| compound | space group | case | method | result |
|---|---|---|---|---|
| Ge7Si9 | Cm | Al substituting for Si (site 9 of 9), 1 in 27 | HSE06 | calculated largest Eg near the Fermi energy 0.979 eV; calculated energy of the lowest unoccupied state relative to the highest occupied state 0.000 eV |
| Ti₃Cu₂Al | P4/mmm | Ag dopant on a Cu site, 1 of 8 replaced | r2SCAN | unit-cell parameter a 2.808 Å; c-axis length 11.37 Å; average of the 12 shortest interatomic distances from the doping site 2.780 Å; ΔV_atom/V_atom 1.660 % |
| PtSbSe | P213 | (001) surface, 6.3 Å film | r2SCAN | WF 4.8 eV |
| GaAlCl4 | P21/c | - | HSE06 | calculated largest Eg near the Fermi energy 5.253 eV; calculated energy of the lowest unoccupied state relative to the highest occupied state 5.253 eV |